## monoclinic ordered Ta0.5Nb0.5N in Cm, no. 8
GGA-PBE results
density of states within about 0.2 eV of the Fermi level: 0.253 states/eV per atom